Simulation summary

Crystal & Space group & Functional & Result \\
\hline
EuIr6B4 & P6/mmm & r2SCAN meta-GGA & formation energy -0.44 eV per atom \\
K3Fe2Ge2S8 & P-1 & r2SCAN meta-GGA & net magnetic moment 0.00 μB per atom \\
As3O3Br3 & P-31m & r2SCAN+D4 & net magnetic moment 0.00 μB per atom \\
Ni6Ge2Si & P-62m & r2SCAN meta-GGA & density 8.40 g/cm³; energy above competing phases -13 meV/atom; cohesive energy 4.85 eV/atom; states at Fermi level 0.26 per eV per atom \\
La6LuY2Ir & Cmcm & r2SCAN meta-GGA & formation energy -0.19 eV per atom \\
Nb2V4ZnAl & R-3m & r2SCAN meta-GGA & volume 15.4 Å³ per atom \\
AgCuS4 & P21/c & DFT (PBE) & net magnetic moment 0.00 μB per atom \\
ordered Na0.5Li0.5BeAs & P-3m1 & r2SCAN+rVV10 & density 3.25 g/cm³; energy above competing phases 15 meV/atom; cohesive energy 3.31 eV/atom \\
TaTe2Br6 & P-1 & r2SCAN meta-GGA & density 4.15 g/cm³; energy above competing phases 18 meV/atom; cohesive energy 3.04 eV/atom \\
lutetium oxyfluoride & F-43m & HSE06 hybrid DFT & calculated least direct gap 7.46 eV \\
Rb2SiTe3 & C2/m & r2SCAN meta-GGA & volume 42.1 Å³ per atom \\
Sc3Ti2Pt3 & P63/mcm & r2SCAN meta-GGA & largest atomic moment 0.54 μB; magnetisation 0.18 T; size of the spin polarisation at Fermi level 6 %; lead of parallel spins over the best other order 10 meV per magnetic atom \\
NH4SF3 & P-1 & PBE+D3 & calculated band gap 2.55 eV \\
Ca2Mn3O8 & R-3m & r2SCAN+rVV10 & density 4.16 g/cm³; energy above competing phases 41 meV/atom; cohesive energy 5.43 eV/atom \\
Li4RuOsO7 & P1 & r2SCAN meta-GGA & calculated least direct gap 0.63 eV \\
LaRuSi & P4/nmm & r2SCAN meta-GGA & bulk modulus 70 GPa \\